Simulation summary

In₈Te₃Se₃S₂ (Pm); PET-MAD-S 1.6+D3(BJ) (machine-learned potential); Voigt–Reuss–Hill shear modulus 14.47 GPa; aggregate Young's modulus Y (VRH) 36.95 GPa
beta-Sn₃N₄ (P6₃/m); PBE; Voigt–Reuss–Hill shear modulus 34.73 GPa; aggregate Young's modulus Y (VRH) 94.00 GPa; C11 142.7 GPa; C12 96.23 GPa; C13 63.38 GPa; C33 239.8 GPa [expt.: Sn3N4 (γ, spinel, Fd-3m): shear modulus = 64 GPa (nanoindentation)]
Cd₅HgS₂Se₄ (P3m1); Stillinger-Weber (force field); Voigt–Reuss–Hill shear modulus 31.55 GPa; aggregate Young's modulus Y (VRH) 79.61 GPa; C11 100.1 GPa; C12 35.38 GPa; C13 31.55 GPa; C33 104.3 GPa
Ba₃SSe₂ (P6̄m2); PBE+D3; Voigt–Reuss–Hill shear modulus 20.69 GPa; aggregate Young's modulus Y (VRH) 53.36 GPa; C11 62.29 GPa; C12 32.06 GPa; C13 27.88 GPa
Sc₂Ta₂Al₃ (P6/mmm); PET-OMat-S (machine-learned potential); Voigt–Reuss–Hill shear modulus 79.31 GPa; aggregate Young's modulus Y (VRH) 191.0 GPa; C11 214.7 GPa; C12 61.45 GPa; C13 37.75 GPa; C33 265.4 GPa
InBPSb (R3m); r2SCAN; Voigt–Reuss–Hill shear modulus 49.47 GPa; aggregate Young's modulus Y (VRH) 122.2 GPa; C11 144.7 GPa; C12 39.30 GPa; C13 34.45 GPa
Ga₂AlSbAs₂ (P3m1); PBEsol; Voigt–Reuss–Hill shear modulus 35.29 GPa; aggregate Young's modulus Y (VRH) 89.12 GPa; C11 114.6 GPa; C12 41.49 GPa; C13 31.26 GPa; C33 126.6 GPa
CsLiCrO₄ (F4̄3m); PBE+U; Voigt–Reuss–Hill shear modulus 12.43 GPa; aggregate Young's modulus Y (VRH) 33.33 GPa; C11 44.02 GPa; C12 30.28 GPa; C44 18.47 GPa
HfNbTi₂O₈ (C2/m); MACE-MPA-0 (machine-learned potential); Voigt–Reuss–Hill shear modulus 81.81 GPa; aggregate Young's modulus Y (VRH) 213.8 GPa; Voigt-Reuss-Hill Poisson ratio ν_VRH 0.307; longitudinal wave speed cL in a polycrystal 7.076 km s⁻¹; polycrystalline transverse sound velocity 3.735 km s⁻¹; elastic-constant Debye temperature TD 547.9 K
VFeSb (F4̄3m), at the lattice parameters of NbFeSb; r2SCAN (remark: doubtful); Voigt–Reuss–Hill shear modulus 19.69 GPa; aggregate Young's modulus Y (VRH) 53.25 GPa; C11 148.8 GPa; C12 15.70 GPa; C44 5.87 GPa; highest spin moment of any atom 2.085 Bohr magnetons
Fe2MnNi (P2/m); MACE-MPA-0 (machine-learned potential) (remark: not the ground state); Voigt–Reuss–Hill shear modulus 73.41 GPa; aggregate Young's modulus Y (VRH) 185.2 GPa; Voigt-Reuss-Hill Poisson ratio ν_VRH 0.261; longitudinal wave speed cL in a polycrystal 5.271 km s⁻¹; polycrystalline transverse sound velocity 2.996 km s⁻¹; elastic-constant Debye temperature TD 440.1 K
wurtzite InP; SevenNet-l3i5 (machine-learned potential); Voigt–Reuss–Hill shear modulus 35.39 GPa; aggregate Young's modulus Y (VRH) 88.80 GPa; E − E(R3̄m) -106.3 meV per atom [expt.: InP (F-43m): shear modulus = 33 GPa, Young's modulus = 95 GPa (polycrystal)]
In₃Au₂AlSb₆ (C222); SevenNet-0 (machine-learned potential); Voigt–Reuss–Hill shear modulus 8.03 GPa; aggregate Young's modulus Y (VRH) 22.76 GPa; Voigt-Reuss-Hill Poisson ratio ν_VRH 0.417; longitudinal wave speed cL in a polycrystal 3.029 km s⁻¹; polycrystalline transverse sound velocity 1.141 km s⁻¹; elastic-constant Debye temperature TD 119.5 K
Si₄Ge₅C (R3m); GFN1-xTB (tight binding); Voigt–Reuss–Hill shear modulus 27.06 GPa; aggregate Young's modulus Y (VRH) 74.03 GPa; C11 126.3 GPa; C12 91.54 GPa; C13 61.13 GPa; C33 162.4 GPa
In₃Ga₂Sb₅ (R3m); MACE-MPA-0 (machine-learned potential); Voigt–Reuss–Hill shear modulus 19.99 GPa; aggregate Young's modulus Y (VRH) 52.06 GPa; C11 75.88 GPa; C12 29.86 GPa; C13 24.88 GPa; C33 83.93 GPa
Fe₂SnPb (P6̄m2); MACE-MPA-0 (machine-learned potential); Voigt–Reuss–Hill shear modulus 45.74 GPa; aggregate Young's modulus Y (VRH) 118.3 GPa; C11 158.0 GPa; C12 81.88 GPa; C13 47.87 GPa; C33 187.3 GPa
HgCd₃S₃Se (P3m1); Stillinger-Weber (force field); Voigt–Reuss–Hill shear modulus 34.21 GPa; aggregate Young's modulus Y (VRH) 86.06 GPa; C11 106.8 GPa; C12 36.31 GPa; C13 33.48 GPa; C33 112.8 GPa
SnSi₇ (P4̄3m), at the lattice parameters of GeSi₇; LDA; Voigt–Reuss–Hill shear modulus 58.40 GPa; aggregate Young's modulus Y (VRH) 149.0 GPa; C11 169.2 GPa; C12 81.72 GPa; C44 70.86 GPa; Voigt-Reuss-Hill Poisson ratio ν_VRH 0.276
Zn2C (Pnnm); PET-MAD-S 1.6 (machine-learned potential); Voigt–Reuss–Hill shear modulus 69.25 GPa; aggregate Young's modulus Y (VRH) 176.8 GPa; Voigt-Reuss-Hill Poisson ratio ν_VRH 0.276; longitudinal wave speed cL in a polycrystal 5.921 km s⁻¹; polycrystalline transverse sound velocity 3.291 km s⁻¹; elastic-constant Debye temperature TD 472.0 K
Na3As (P63/mmc); LDA; Voigt–Reuss–Hill shear modulus 16.21 GPa; aggregate Young's modulus Y (VRH) 40.45 GPa; C11 53.90 GPa; C12 20.89 GPa; C13 6.46 GPa
Ge₃Si (P4̄m2); PET-OMAD-S (machine-learned potential); Voigt–Reuss–Hill shear modulus 42.72 GPa; aggregate Young's modulus Y (VRH) 106.5 GPa; C11 134.5 GPa; C12 26.79 GPa; C13 49.29 GPa; C33 110.4 GPa
ScBi₂AlO₆ (R3); PET-OMat-S (machine-learned potential); Voigt–Reuss–Hill shear modulus 55.94 GPa; aggregate Young's modulus Y (VRH) 143.8 GPa; C11 229.2 GPa; C12 112.2 GPa; C13 46.99 GPa; C33 168.1 GPa
Ga₂PSb (P4̄m2), at the lattice parameters of In₂PSb; PBE (remark: doubtful); Voigt–Reuss–Hill shear modulus 23.33 GPa; aggregate Young's modulus Y (VRH) 47.21 GPa; C11 48.87 GPa; C12 -2.10 GPa; C13 1.25 GPa; C33 46.64 GPa
Y₃AlN₄ (Pm3̄m); PBEsol; Voigt–Reuss–Hill shear modulus 128.2 GPa; aggregate Young's modulus Y (VRH) 308.9 GPa; C11 345.5 GPa; C12 88.47 GPa; C44 128.0 GPa